Calculated properties

harmonic transition-state theory on RPBE//rev-vdW-DF2 predicts that the reaction BH2OH* → BHOH* + H* on Mo(111) has a log10 k_fwd (s⁻¹) at 200 °C of 12.7, a log10 k_fwd (s⁻¹) at 300 °C of 12.8, a log10 k_fwd (s⁻¹) at 400 °C of 12.9, a log₁₀(k_−1/s⁻¹), reverse step, per site with θ = 1 for each reacting adsorbate, T = 300 °C of 9.6 and a log10 of the reactive sticking probability at 300 °C of 0.0.
harmonic transition-state theory on RPBE//rev-vdW-DF2 predicts that the reaction cyclo[C(CHC)CHCHCHCHCH]* + O* → cyclo[C(CHC)CHCCHCHCH]* + OH* on Ru(10-11) (remark: close to its periodic image, so may depend on the cell's size) has a log10 of the forward rate coefficient in s⁻¹ per surface site at 200 °C, for unit coverages of the reactants of -6.9, a log10 of the forward rate coefficient in s⁻¹ per surface site at 300 °C, for unit coverages of the reactants of -3.4, a log10 of the forward rate coefficient in s⁻¹ per surface site at 400 °C, for unit coverages of the reactants of -0.9 and a log₁₀(k_−1/s⁻¹), reverse step, per site with θ = 1 for each reacting adsorbate, T = 300 °C of 4.4.
harmonic transition-state theory on rev-vdW-DF2 predicts that the reaction BF* → B* + F* on Ir(211) (remark: this method missed its lab check on barriers; the barrier may be too low, as DFT didn't follow the whole path) has a log10 k_fwd (s⁻¹) at 200 °C of -4.8, a log10 k_fwd (s⁻¹) at 300 °C of -1.8, a log10 k_fwd (s⁻¹) at 400 °C of 0.4 and a log₁₀(k_−1/s⁻¹), reverse step, per site with θ = 1 for each reacting adsorbate, T = 300 °C of 6.5.
harmonic transition-state theory on rev-vdW-DF2 gives the reaction HF* → F* + H* on Rh(111) precovered with 13.9 F per nm² (1.01 nm² cell) (remark: this method missed its lab check on clean surfaces' barriers; an adsorbed state may be short-lived; the reactant is unbound in this method, so this means little) a log10 k_fwd (s⁻¹) at 200 °C of -9.0, a log10 k_fwd (s⁻¹) at 300 °C of -5.2 and a log10 k_fwd (s⁻¹) at 400 °C of -2.5.